Simulation summary

Compound  Functional  Remark  Result
amorphous Al70Si30 oxynitride with 23% N  r2SCAN+rVV10  a learned potential made the glass  density 3.023 g cm⁻³; Young's modulus (Y) 158 GPa; avg. CN of cations 4.31; average distance between bonded atoms 1.783 angstrom; E_form -2.65 eV atom⁻¹
amorphous Te-As-Ge-Sn (30 at.% As, 20 at.% Ge and 15 at.% Sn, balance Te)  DFT (r2SCAN)  a learned potential made the glass  static k value 31.6
amorphous Ge29As22Sb19Te30  r2SCAN with HSE06's shift  a learned potential made the glass; this method failed a lab check: Tauc gap, between like materials  calculated optical band gap Eg from the Tauc plot 0.325 eV
amorphous tin silicon tungsten oxide (Si/(Sn+Si+W) = 0.3, W/(Sn+Si+W) = 0.2)  r2SCAN with HSE06's shift  a learned potential made the glass  calculated optical band gap Eg from the Tauc plot 3.89 eV; n(633 nm) 1.834
amorphous HfLuON (23.8 at.% Hf, 17.3 at.% Lu, 29.4 at.% O and 29.4 at.% N)  r2SCAN with HSE06's shift  a learned potential made the glass  calculated optical band gap Eg from the Tauc plot 3.19 eV; n(633 nm) 2.398
Fe-P-B glass (10 at.% P and 5 at.% B, balance Fe)  DFT (r2SCAN)  a learned potential made the glass  density 7.291 g cm⁻³; mean coordination number ⟨r⟩ 12.4; average distance between bonded atoms 2.548 angstrom; E_form -0.00341 eV atom⁻¹
amorphous Ti-Te-O (cation ratio Ti:Te = 87:13)  r2SCAN+rVV10  a learned potential made the glass  density 4.176 g cm⁻³; Young's modulus (Y) 105 GPa; avg. CN of cations 5.42; average distance between bonded atoms 1.943 angstrom; E_form -3.00 eV atom⁻¹
amorphous Te-Se-Si-Sb (40 at.% Se, 6 at.% Si and 5 at.% Sb, balance Te)  r2SCAN with HSE06's shift  a learned potential made the glass  n(1550 nm) 4.079